Calculated properties

Within EAM (force field), AlCu (P$\bar{1}$) (-1% [001] uniaxial strain) is found to have an E(ε) − E(0) of 0.820 meV/atom and an applied uniaxial stress (σ > 0 for tension) of -1.673 GPa. Within GGA-PBEsol, GaYBN3 (P3m1) is found to have a hole effective mass m$_{h}$* harmonically averaged over directions of 0.606 mₑ. ZrSiO$_{4}$ (P2) was studied in HSE, where its theoretical minimum direct band gap equals 6.446 eV. Within RPBE, PtAuCu2Zn4 (Pmmm) is found to have a density of states N(E) averaged over approximately E$_{F}$ ± 0.2 eV of 0.266 states/eV per atom. Within GGA-PBEsol, Cu$_{2}$CoSnS$_{4}$ (Fmm2) is found to have a theoretical band-gap energy of 0.00 eV. Within MACE-MPA-0+D3(BJ) (machine-learned potential), ordered Mg$_{0.25}$Cd$_{0.75}$Se (Amm2) (+1.5% [100] uniaxial strain) is found to have an atomic volume of 28.3 A^3/atom. Within GFN1-xTB (tight binding), GeSi2N4 (P21/m) (+2% biaxial strain in the (001) plane) is found to have a hole effective mass m$_{h}$* harmonically averaged over directions of 2.095 mₑ, an E(ε) − E(0) of 8.723 meV/atom and a ⟨σ$_{∥}$⟩ (tension positive) of 5.812 GPa. Measurements on SnTe (NaCl type, Fm-3m) at ambient pressure find a band gap of 0.3 eV. rock-salt SnTe (Fm$\bar{3}$m) (external pressure of 1.5 GPa) was studied in TASK, where its theoretical minimum direct band gap equals 0.320 eV. Within PET-OMat-S (machine-learned potential), LaHfTaO$_{6}$ (P312) is found to have an atomic volume of 14.5 A^3/atom. Experimentally, CrTe (P63/mmc) has an ordered moment of 2.45 μB (NiAs type, for Cr). NiAs-type CrTe was studied in r²SCAN, where its density of states N(E) averaged over approximately E$_{F}$ ± 0.2 eV equals 0.412 states/eV per atom, its average v$_{F}$ equals 4.200 10⁵ m/s, its spin polarization near the Fermi level equals 47.03 % and its largest single-site spin moment (m$_{max}$) equals 3.813 μB. Zr3W3Al2C4 (P3m1) was studied in optB86b-vdW, where its theoretical band-gap energy equals 0.00 eV. Bi$_{3}$Te$_{2}$Se (P3m1) (+0.5% equibiaxial strain in (0001)) was studied in PET-OMat-S+D3(BJ) (machine-learned potential), where its atomic volume equals 32.5 A^3/atom. Within GGA-PBE, Hf2MoWSi8 (C222) (on the lattice of Ti2MoWSi8) is found to have a density of states N(E) averaged over approximately E$_{F}$ ± 0.4 eV of 0.298 states/eV per atom. MoRu$_{2}$Al (Fm$\bar{3}$m) was studied in DFT-LDA, where its E$_{form}$ equals -0.30 eV per atom. Hf3Zr3Al2N2 (Amm2) (+3.6% biaxial strain in the (100) plane) was studied in GGA-PBE, where its theoretical band-gap energy equals 0.00 eV. MnCo$_{2}$ (P$\bar{3}$m1) (+1% [1$\bar{1}$00] uniaxial strain) was studied in MEAM (force field), where its atomic volume equals 11.4 A^3/atom. ZrNb$_{3}$Si$_{2}$C$_{6}$ (P3m1) was studied in GGA-PBE, where its atomic volume equals 13.4 A^3/atom. V$_{3}$Mn$_{3}$Si$_{2}$ (Pm) was studied in GGA-PBE, where its density of states N(E) averaged over approximately E$_{F}$ ± 0.2 eV equals 0.854 states/eV per atom. Within PET-MAD-S 1.6 (machine-learned potential), Zn$_{7}$S$_{4}$Se$_{3}$ (R3m) (R3m ordered phase, 14% dissimilar pairs) is found to have an atomic volume of 20.9 A^3/atom. Within MACE-MPA-0 (machine-learned potential), BaSrNbO$_{4}$ (I4mm) is found to have a softest optical mode frequency at q = 0 (negative if unstable) of 35.51 cm^-1. Within revTPSS, TiW$_{2}$NbSi$_{4}$ (Pmm2) ([100] axis strained by +2.4%, remaining dimensions unchanged) is found to have a density of states N(E) averaged over approximately E$_{F}$ ± 0.2 eV of 0.495 states/eV per atom. Within SevenNet-0 (machine-learned potential), AgNiPCl (R3m) is found to have an atomic volume of 16.4 A^3/atom. fluorite-type PtSn$_{2}$ was studied in r²SCAN, where its density of states N(E) averaged over approximately E$_{F}$ ± 0.2 eV equals 0.305 states/eV per atom, its average v$_{F}$ equals 9.596 10⁵ m/s, its G$_{VRH}$ equals 27.83 GPa, its aggregate Young's modulus Y (VRH) equals 76.82 GPa, its C11 equals 150.9 GPa and its C12 equals 84.60 GPa. Within MACE-MPA-0+D3(BJ) (machine-learned potential), Al$_{4}$PAs$_{2}$Sb (P3m1) is found to have a C44 of 30.12 GPa, a ν$_{VRH}$ of 0.324, a calculated Vickers hardness (empirical relation) of 5.028 GPa, a v$_{L}$ (polycrystal) of 5.930 km s⁻¹, a polycrystalline shear wave velocity of 3.024 km s⁻¹ and a Debye temperature from elastic constants of 352.7 K.